Simulation summary

gas-phase ion-pair formation e⁻ + Hdmpd → CH3CCHC(CH2)CH3⁺ (rearranged) + CH3⁻ + e⁻, parent molecule: 2,4-dimethyl-1,3-pentadiene | r2SCAN-D4//ωB97X-D3(BJ) (remark: not checked against measurements) | thermochemical threshold energy at 0 K 9.85 eV
the gas-phase dissociative ionization e⁻ + CoH(CO) → CoH + CO⁺ + 2 e⁻ | PBE0-D3(BJ)//ωB97X-D3(BJ) (remark: not checked against measurements; the double hybrid and the other functionals disagree) | thermochemical threshold energy at 0 K 15.55 eV